Computed values

Within HISS, r-TiAl2 is found to have a D(E) averaged from about 0.4 eV below to about 0.4 eV above E_F of 0.302 states/eV per atom.

Within r2SCAN+SOC, PdW31 in No. 225 is found to have a D(E) averaged from about 0.4 eV below to about 0.4 eV above E_F of 0.446 states/eV per atom.

Within DFT (PBEsol), a neutral Cu-on-Ag antisite (5-fold site) in La2Ag3CuSn4 in P-4m2 (30-atom cell) is found to have a D(E) averaged from about 0.4 eV below to about 0.4 eV above E_F of 0.395 states/eV per atom.

Within SG4, MgIn12Sn3 in P4/mmm is found to have a D(E) averaged from about 0.4 eV below to about 0.4 eV above E_F of 0.453 states/eV per atom.

Ta2V3Mo in No. 166 was studied in r2SCAN meta-GGA, where its D(E) averaged from about 0.4 eV below to about 0.4 eV above E_F equals 0.684 states/eV per atom and its mixing energy relative to TaV2 and TaMo2 in the Fd-3m structure equals -99.75 meV/atom.

Within r2SCAN meta-GGA, the neutral point defect Au_Sn (4-fold site) in Sr2Au4AgSn3 in No. 115 (supercell size: 30 atoms) is found to have a D(E) averaged from about 0.4 eV below to about 0.4 eV above E_F of 0.373 states/eV per atom.

The point defect Cu_Pd in MgRh2PdB in No. 10 (1 of 6 replaced) was studied in r2SCAN meta-GGA, where its D(E) averaged from about 0.4 eV below to about 0.4 eV above E_F equals 0.687 states/eV per atom.

Within DFT-LDA, the point defect Sn_Mg (site 1 of 3) in Ca6Mg5Al in No. 12 (1 of 10 replaced) is found to have a D(E) averaged from about 0.4 eV below to about 0.4 eV above E_F of 0.696 states/eV per atom.

Within DFT-LDA, Ta2MoAl8Ni in No. 156 is found to have a D(E) averaged from about 0.4 eV below to about 0.4 eV above E_F of 0.338 states/eV per atom.

The neutral point defect H_i in Nb6WIr in No. 38 (supercell size: 32 atoms) was studied in DFT-LDA, where its D(E) averaged from about 0.4 eV below to about 0.4 eV above E_F equals 0.656 states/eV per atom.

ZrWN2 in P-6m2 was studied in r2SCAN+rVV10 (remark: doubtful), where its D(E) averaged from about 0.4 eV below to about 0.4 eV above E_F equals 0.366 states/eV per atom.

Within r2SCAN meta-GGA, InAlS2 in C2/m is found to have a D(E) averaged from about 0.4 eV below to about 0.4 eV above E_F of 0.057 states/eV per atom.

The point defect Sn_Mg (next to 2 Ag, 1 Au, 5 La and 4 Mg) in Mg4La2AuAg in No. 38 (1 of 16 replaced) was studied in DFT (PBEsol), where its D(E) averaged from about 0.4 eV below to about 0.4 eV above E_F equals 0.643 states/eV per atom.

Within MS-B86bl, the point defect W_Sc (14-fold site) in Sc4PtCu2Ga in No. 166 (1 of 16 replaced) is found to have a D(E) averaged from about 0.4 eV below to about 0.4 eV above E_F of 0.639 states/eV per atom.

Within r2SCAN meta-GGA, the point defect Ru_Fe (site 3 of 4) in MnFe9Pt2 in No. 123 (1 of 36 replaced) is found to have a D(E) averaged from about 0.4 eV below to about 0.4 eV above E_F of 0.780 states/eV per atom, a spin polarisation in the vicinity of the Fermi level of -51.17 %, a M_tot per cell of 114.4 μ_B and a maximum atom-resolved spin moment of 3.205 μ_B.

Within DFT (PBEsol), the point defect Br_Te (4-fold site) in Pd3Te4 in No. 12 (1 of 16 replaced) is found to have a D(E) averaged from about 0.4 eV below to about 0.4 eV above E_F of 0.507 states/eV per atom.